We ran LDA on Ba<sub>2</sub>Ag<sub>2</sub>In (Immm) (remark: doubtful: it includes the strain energy of another functional's geometry) and found that its formation enthalpy is -0.31 eV/atom.
We ran r²SCAN+rVV10 on CrPb<sub>2</sub> (P6<sub>2</sub>22) (remark: not the ground state; doubtful: it includes the strain energy of another functional's geometry) and found that its formation enthalpy is 0.34 eV/atom.
We ran HSE on Sc<sub>6</sub>Bi<sub>3</sub>SbTe<sub>2</sub> (C2) and found that its formation enthalpy is -1.07 eV/atom.
When Rh2Ni2MgIn3 (Fmmm) is calculated with GGA-PBEsol, the formation enthalpy is -0.31 eV/atom.
When Ag2BiSbSe4 (P2/m) is calculated with rev-vdW-DF2, the formation enthalpy is -0.22 eV/atom.
Experiment gives MgSe (NaCl type (B1), Fm-3m) a formation enthalpy of -272 kJ/mol (298 K). When NiAs-type MgSe (P63/mmc) is calculated with GGA-PBEsol, the formation enthalpy is -1.26 eV/atom.
When WNi<sub>2</sub>Al (P6<sub>3</sub>/mmc) is calculated with WC, the formation enthalpy is -0.19 eV/atom.
We ran SCAN on AlBiSe (P2<sub>1</sub>/m) (remark: doubtful: it includes the strain energy of another functional's geometry) and found that its formation enthalpy is -0.47 eV/atom.
We ran PET-OMAD-S (machine-learned potential) on CaS<sub>3</sub> (Aea2) and found that its formation enthalpy is -1.04 eV/atom.
When BAl<sub>3</sub>SbAs<sub>3</sub> (P3m1) is calculated with HSE, the formation enthalpy is -0.16 eV/atom.
When Ga<sub>3</sub>AlN<sub>2</sub>As<sub>2</sub> (P3m1) is calculated with optB88-vdW, the formation enthalpy is -0.28 eV/atom.
When MgP4 (P21/c) is calculated with r²SCAN, the formation enthalpy is -0.40 eV/atom.
When ZrRhCo<sub>4</sub> (F-43m) is calculated with r²SCAN+rVV10, the formation enthalpy is -0.27 eV/atom.
When HfWS<sub>2</sub>Te<sub>2</sub> (P-6m2) is calculated with rVV10, the formation enthalpy is -0.73 eV/atom.
We ran r²SCAN+rVV10 on ZrNI (P4/nmm) and found that its formation enthalpy is -1.74 eV/atom.
When Ca<sub>4</sub>AlCo<sub>3</sub>O<sub>10</sub> (Cm) is calculated with HSE (remark: doubtful: it includes the strain energy of another functional's geometry), the formation enthalpy is -2.33 eV/atom.
We ran GGA-PBEsol on RhSn2 (Fm-3m) and found that its formation enthalpy is -0.45 eV/atom.
We ran OFR2 on POBr (P4/nmm) (remark: doubtful: it includes the strain energy of another functional's geometry) and found that its formation enthalpy is -0.54 eV/atom.
We ran SOGGA11 on CaTi<sub>2</sub>O<sub>4</sub> (Cmcm) and found that its formation enthalpy is -2.53 eV/atom.
When PtNiSi<sub>4</sub> (R-3m) is calculated with HSE, the formation enthalpy is -0.39 eV/atom.
When CsCaSbCl<sub>6</sub> (P312) is calculated with PET-OMat-S (machine-learned potential), the formation enthalpy is -1.86 eV/atom.
When InNbCu4 (F-43m) is calculated with MACE-MPA-0 (machine-learned potential), the formation enthalpy is 0.09 eV/atom.
When Zr<sub>4</sub>CN<sub>3</sub> (Pm) is calculated with MACE-MPA-0 (machine-learned potential), the formation enthalpy is -1.22 eV/atom.
We ran MACE-MPA-0 (machine-learned potential) on SO<sub>2</sub> (Aea2) (remark: doubtful: it includes the strain energy of another functional's geometry) and found that its formation enthalpy is -1.21 eV/atom.